Calculated properties

We ran r2SCAN on Gd$_2$YS$_4$ (P4/mmm) and found that its theoretical density is 5.23 g cm⁻³, its decomposition energy (negative if stable) is 99 meV per atom, its crystal binding energy relative to isolated atoms is 5.69 eV per atom and its density of states at the Fermi level is 0.24 per eV per atom.